DFT results

Within LAK on r2SCAN geometries, a Zn atom (bonded to 4 O at 1.94 to 2.07 Å) in a-InGaZnO (In:Ga:Zn = 1:1:4) (defect-free, melt-quenched sample 3) (remark: such values missed their lab check; a learned potential made the glass) is found to have a C_Q(⁶⁷Zn) of -18.9 MHz.
Within transition-state theory on ωB97M(2)//PBE0-D3(BJ) with Lindemann falloff, the gas-phase reaction Mo(N(CH3)2)4 → Mo(CH3NCH2)(N(CH3)2)2 + HN(CH3)2 (remark: the same calculation in ωB97M-V missed its lab check on main-group rates; the products need a change of spin) is found to have a log10 of the rate constant in s⁻¹ at 300 °C in 100 Pa of N2 of -2.6.
Within transition-state theory on optB88-vdW//r2SCAN+rVV10, the reaction OH* + Si(nBu)(OH)3 → C4H11O3Si* + H2O (Si(nBu)(OH)3 = butyltrihydroxysilane) on amorphous HfO2 with 6.7 OH per nm² (1.19 nm² cell, gas at 10 Pa) (remark: not checked against measurements; one patch of a glass that a learned potential made; with estimated vibrations) is found to have an E_a for desorption of the gaseous product (Arrhenius, 250 °C) of 0.97 eV and a lg(k_des/s⁻¹) for gaseous product desorption, T = 250 °C of 7.1.
the potassium–vanadium neutral-atom pair in isolation (lowest electronic state found, head-on collision, vs. center-of-mass energy) was studied in scalar-relativistic ωB97M-V (remark: not checked against measurements), where its minimum approach distance at an energy of 1000 eV equals 0.4809 Å and its minimum approach distance at an energy of 3000 eV equals 0.3196 Å.
Within r2SCAN+rVV10, (Al,Y):Hf0.5Zr0.5O2, tetragonal P42/nmc, 3.12% Al plus 3.12% Y cation-site substitution with compensating vacancies on 1.56% of O sites (relaxed lattice parameters and positions (zero stress), one Hf15Zr15AlYO63 SQS, no configurational averaging) (remark: the tetragonal cell is distorted, and is tetragonal only on average) is found to have an ECN of Al of 4.0, a mean Al bond length of 1.810 Å, an ECN of Hf of 6.4, a mean Hf bond length of 2.127 Å, an ECN of Zr of 6.6 and a mean Zr bond length of 2.146 Å.
Within r2SCAN molecular dynamics, one impact of a neutral 35 eV Ar atom on Si(100)-(2×1) surface with all dimers doubly occupied by F (one per dimer atom) (incident along the normal, on a line that passes 1.31 Å from Si 2.5 Å below the top and 0.63 Å from Si 3.9 Å below the top, slab at 0 K, depths below the host's highest atom, negative above it) (remark: one trajectory, not a mean) is found to have a depth coordinate of the projectile at time 1 fs of -3.99 Å, a depth coordinate of the projectile at time 6 fs of -3.34 Å, a depth coordinate of the projectile at time 11 fs of -2.69 Å, a depth coordinate of the projectile at time 16.1 fs of -2.04 Å, a depth coordinate of the projectile at time 21.2 fs of -1.39 Å and a depth coordinate of the projectile at time 26.3 fs of -0.74 Å.
Random vacancies on the Ni sublattice of orthorhombic NiSi (No. 62) (Ni-site fraction 6%, overall site fraction 3.1/100) was studied in PBEsol, where its minimum Ni–Ni nearest-neighbor distance equals 2.57 Å, its minimum Ni–Si nearest-neighbor distance equals 2.21 Å and its minimum Si–Si nearest-neighbor distance equals 2.48 Å.
Within transition-state theory on r2SCAN+rVV10, one H2O molecule in Si42C10O64 model of amorphous silicon oxycarbide containing 9 at.% carbon and no hydrogen (one amorphous cell, at its Si14C2O12 ring bottleneck, nearest atom 2.95 Å from the center in the gas-free matrix, minimum penetrant–matrix distance H–O 2.17 Å) (remark: not checked against measurements; the glass is a bond-switching model; for the intact gas, which may also react with the glass; uncertain by an order of magnitude or more; a real film may be far more permeable) is found to have a log10 of that cell's dilute-gas permeability in mol/(m s Pa) at 200 °C of -11.9, a log10 of that cell's dilute-gas permeability in mol/(m s Pa) at 400 °C of -12.5 and a log10 of that cell's dilute-gas permeability in mol/(m s Pa) at 900 °C of -12.9.
Within r2SCAN+rVV10, one Cl2 molecule on free-standing monolayer h-BN with a four-atom hole (one N and its three neighbours) whose 6 rim atoms are replaced by O (at the transition state for passing through) is found to have a highest harmonic vibrational frequency of the guest (sheet fixed) of 560 1/cm, an ω_harm of the guest (2nd highest mode, fixed sheet) of 275 1/cm and a wavenumber of the guest's 3rd highest vibration in the harmonic approximation (sheet immobilized) of 251 1/cm.
an anatase TiO2 supercell of 8 formula units with 2 Al and 1 Mo substituting for Ti (lowest in energy of the arrangements tried, relaxed to σ_ij = 0, Cm space group) was studied in r2SCAN+rVV10 (remark: not checked against measurements), where its mean titanium–ligand distance equals 1.937 Å, its shortest Ti–ligand distance equals 1.835 Å, its ECoN(Ti) equals 5.8, its largest titanium shift from the ideal position equals 0.13 Å, its mean aluminum–ligand distance equals 1.902 Å and its shortest Al–ligand distance equals 1.855 Å.
An O_i center in monoclinic GaInO4Zn (No. 10) (ordered cation arrangement, net magnetization 1 μB (q = -1), 0 μB (q = -2)) was studied in HISS (remark: one charge is never the lowest (negative U); from an extrapolated curve; such barriers missed their lab check, and real ones can be far lower), where its classical barrier to hole trapping by the defect in charge state -2, from configuration-coordinate curves equals 0.75 eV.
Within r2SCAN, an O atom (bonded to 3 In; 3.98 Å from the defect) at interstitial H (charge +1; as a hydroxyl; nearest metals In at 2.6 Å, In at 2.6 Å, In at 2.7 Å, In at 3.2 Å and In at 3.5 Å) in a-InGaZnO (In:Ga:Zn = 4:1:1) (remark: not checked against measurements; a learned potential made the glass; the structure isn't a minimum in HSE06; without the cell's charged background, about 0.2 eV higher per unit of positive charge; with the core hole its sign may differ) is found to have an initial-state contribution to the O 1s binding energy shift from the average over O atoms in the defect-free film of -0.18 eV and an initial-state O 1s core-level binding energy shift relative to the same atom in the defect-free structure of 0.17 eV.
Ni on Ga's site in wurtzite GaN (P63mc) (charge 0, spin 3/2, about C3v symmetry, nucleus: N with 1 Ni at 1.95 Å and 3 Ga at 1.95 Å, 1.95 Å from the atom with the most spin, mean of 4 alike) was studied in r2SCAN on HSE06 geometries, where its e²Qq/h (¹⁴N) equals 0.15 MHz and its Voronoi atomic spin population ρ equals 0.229 electrons.
Within r2SCAN, (111) cleavage with Sb replacing Al atoms at the fracture plane in cubic Al (No. 225) (3.63 Sb atoms/nm² (1 per 4 primitive surface cells), charge-neutral supercell, cleaved between atomic layers 2.30 Å apart) (remark: not checked against measurements) is found to have a change in the work of rigid separation from the pure host value, per antimony atom of -0.90 eV, a maximum traction under rigid separation of 9.28 GPa and a change in peak cohesive stress (σ_max − σ_max,pure)/σ_max,pure of -31.8 %.
gaseous NiHBr (name: bromohydridonickel) was studied in ωB97M-V//ωB97X-D3(BJ), where its Ni(3d) character of the attached electron's orbital at the anion's equilibrium geometry equals 65 %, its Ni(4s) character of the attached electron's orbital at the anion's equilibrium geometry equals 32 % and its rms radius of the anion orbital holding the extra electron after geometry relaxation equals 1.3 Å.
Within CCSD(T)//ωB97X-D3(BJ), the gas-phase dissociative ionization e⁻ + SH(NEtMe) → S(NEtMe) + H⁺ + 2 e⁻ (remark: not checked against measurements) is found to have an E_th (thermochemical, 0 K) of 16.54 eV.
Within HISS, interstitial hydrogen in amorphous indium gallium zinc oxide (In:Ga:Zn = 2:3:1) (sample #7 (174 atoms), Fermi level at the CBM, relative to ½H2) (remark: a learned potential made the glass; not checked against measurements) is found to have a defect formation energy at the lowest-energy site, q = +1 of -0.86 eV, a ΔE_f(q = -1) at the lowest-energy site, with q = -1 limited to the hydride of -0.03 eV and a ΔE_f of OH adjacent to two trapped electrons at its lowest-energy site (q = -1) of 0.12 eV.
A Zr atom (in C6H18N3Zr; bonded to 3 N, and to 2 O of the surface) of the adsorbed product of the step O-H* + Zr(NMe2)4 → O-Zr(NMe2)3* + HNMe2 on α-cristobalite SiO2(101) with 4.9 Q³ silanols/nm² (at a coverage of 0.61/nm²) was studied in PBEsol ΔSCF on r2SCAN+rVV10 geometries (remark: its lab check passed, but had no case like this; its calibration, in a metal, may not carry over; the product may have lower forms; less sure for a transition metal in a compound), where its Zr 3d5/2 core-electron binding energy (CEBE) from the adsorbate-free substrate's vacuum level on a scale anchored to one measured line equals 185.85 eV.
the elementary step CH3CHCH* + * → CH3CCH* + H* on Mo(110) was studied in r2SCAN+rVV10//rev-vdW-DF2 (remark: the same calculation in rev-vdW-DF2 missed its lab check; no saddle, as the path falls straight to the products; the top lies below the separated reactants or products), where its ΔE_max of the proposed path vs. adsorbed reactant equals -0.09 eV.
Within HSE06 ΔSCF on r2SCAN geometries, a Zn atom (neighbours O at 1.94, 1.95 and 1.97 Å; H at 1.78 Å; nearest metal Zn at 2.97 Å; 1.78 Å from the defect) at an O vacancy holding two H (charge 0; as two H on metals; the missing O was bonded to 2 In and 2 Zn; nearest metals In at 2.1 Å, Zn at 2.2 Å, Zn at 2.3 Å, In at 2.3 Å and Zn at 3.3 Å) in a-InZnO (In:Zn = 2:1) (remark: not checked against measurements; a learned potential made the glass) is found to have a Zn 2p XPS binding energy shift vs. the mean over Zn atoms in the defect-free film of 0.11 eV.
Within r2SCAN+rVV10, the reaction Si-C + NH3 → Si-NH2 + H-C of one molecule with one Si-C bond in organosilicate glass (SiCOH) with CH2 as a quarter of its bridges (modelled as Si32C16O48H32) (at one 1.86 Å bond picked for a low transition state, with the attacked Si bonded to 2 O and 2 C, and the leaving C to 2 H and 2 Si at angles of 105°, 106° and 126° to the bond, at the transition state) (remark: the glass is a bond-switching model) is found to have a net atomic charge on the attacked Si (Bader) of 3.05 e, a Bader charge on the leaving C atom of -1.19 e, a net Bader charge on the reacting molecule's N of -1.56 e and a net Bader charge on the transferring H of 0.50 e.
Tricarbonyl(2,3-dimethylbutadiene)ruthenium adsorbed on a full inhibitor layer of pyridine (bound by pyridine → C5H4N* + ½ H2; 4.5 per nm²) on bare TiN(100) (1.78 nm² cell) was studied in r2SCAN+rVV10 (remark: its electronic state is in doubt), where its shortest distance from the molecule's H to an inhibitor's C equals 2.53 Å, its vertical distance of the precursor's Ru above the undisturbed layer's highest heavy atom equals 3.4 Å and its net Bader charge of the adsorbed molecule equals -0.01 e.
Al,F-codoped polar orthorhombic HfO2 (Pca2₁) with Al on 6.25% of cation sites and F on 3.12% of anion sites (mechanically free, single SQS configuration Hf30Al2O62F2, uniform polarization flip, spacer layers turn polar and polar layers turn into spacers) was studied in LDA (remark: the same calculation in r2SCAN+rVV10 missed its lab check; real films switch at far lower fields), where its intrinsic coercive field from the maximum slope of the switching path, forward equals 18.1 MV/cm and its intrinsic E_c from the steepest slope of the path (backward) equals 13.6 MV/cm.
BuNH2 adsorbed on bare Ru(0001) (0.99 intact molecules per nm²) was studied in r2SCAN+rVV10 (remark: this method missed its lab check), where its energy of adsorption, negative when adsorption is favorable equals -1.85 eV.
Within rev-vdW-DF2, Si2 adsorbed on Si-terminated IrSi(011) (axes b < a < c) is found to have a Bader net charge Q_ads of 1.25 e, a work function shift on adsorption at 1 adsorbate per 1.57 nm² of -0.13 eV and a largest harmonic frequency of the adsorbed species of 368 1/cm.
Hf0.5Zr0.5O2 (polar orthorhombic Pca2₁) doped with Ca on 3.12% of the cation sublattice and charge-balanced by vacancies on 1.56% of O sites (biaxially strained (-3%) (111) film, single Zr16Hf15CaO63 SQS, coherent polarization reversal, O-crossing path through Pbcm (cation planes traversed)) was studied in LDA (remark: the same calculation in r2SCAN+rVV10 missed its lab check; real films switch at far lower fields), where its intrinsic coercive field from the maximum slope of the switching path, forward equals 15.7 MV/cm and its intrinsic E_c from the steepest slope of the path (backward) equals 18.1 MV/cm.
Within RPBE//rev-vdW-DF2, the reaction Al(EtCp)I2* → AlI2* + (EtCp)* on Al/Ir-terminated IrAl(110) (remark: the barrier may be too low, as DFT didn't follow the whole path; the barrier may be far too high, as the path may not begin at the reactant's lowest pose) is found to have a forward activation barrier from the adsorbed reactant of 1.17 eV and an apparent activation energy relative to the gas-phase reactant of -0.37 eV.
Within r2SCAN ΔSCF on r2SCAN+rVV10 geometries, a surface Ru atom (bonded to 6 Al and 4 Ru, and to O of the adsorbate; level with the adsorbate-free surface's top heavy atom; one of 4 alike) beside reacted O2 (split into 2 × O (on Al and Ru)) on clean (110) surface of RuAl (at a coverage of 1.00/nm²) (remark: its lab check passed, but had no case like this; its calibration, in a metal, may not carry over; other products may be lower) is found to have a binding energy of the Ru 3d5/2 photoemission line (zero at the Fermi level, calibrated using one measured line) of 278.58 eV.
The reaction [C2H4S2]H* + MoO2Cl2 → [C2H4S2]MoO2Cl* + HCl at a full inhibitor layer of 1,2-ethanedithiol (bound by ethanedithiol + NH2* → C2H5S2* + NH3; 3.4 per nm²) on amorphous Si3N4 with 4.3 NH2 and 4.3 NH per nm² (1.16 nm² cell, gas at 10 Pa) was studied in transition-state theory on HSE06-D3(BJ)//r2SCAN+rVV10 (remark: not checked against measurements; its edge-sharing tetrahedra may be unusually reactive; one patch of a glass that a learned potential made; the reference layer relaxed to a lower form; the slab has a lower form; with estimated vibrations), where its log10(net TOF / s⁻¹) at 250 °C, without competing reactions equals -2.5, its log10(net TOF / s⁻¹) at 400 °C, without competing reactions equals -2.1 and its log10(net TOF / s⁻¹) at 550 °C, without competing reactions equals -1.8.
the gas-phase dissociative ionization e⁻ + SiMe2F(NHSiMe3) → SiMe2F + NHSiMe3⁺ (rearranged) + 2 e⁻ was studied in PBE0-D3(BJ)//ωB97X-D3(BJ) (remark: not checked against measurements), where its E_th (thermochemical, 0 K) equals 10.57 eV.
GaN in the flat-layer P6_3/mmc-type hexagonal structure (planarity imposed), with Ca on 33.3% and Ta on 16.7% of cation sites (relaxed lattice parameters and positions (zero stress), one Ga24Ca16Ta8N48 SQS, no configurational averaging) was studied in r2SCAN (remark: not checked against measurements), where its energy referenced to the wurtzite polymorph equals 125.0 meV per formula unit.
An In atom (bonded to 5 O; 2.33 Å from the defect) at an O vacancy (charge +2; the missing O was bonded to 3 In and 1 Zn; nearest metals Zn at 1.9 Å, In at 2.3 Å, In at 2.4 Å, In at 2.6 Å and In at 3.4 Å) in a-InGaZnO (In:Ga:Zn = 3:1:2) was studied in r2SCAN (remark: not checked against measurements; a learned potential made the glass; includes a lasting rearrangement of the glass; without the cell's charged background, about 0.2 eV higher per unit of positive charge; with the core hole its sign may differ), where its initial-state contribution to the In 1s binding energy shift from the average over In atoms in the defect-free film equals 0.04 eV and its initial-state In 1s core-level binding energy shift relative to the same atom in the defect-free structure equals 0.09 eV.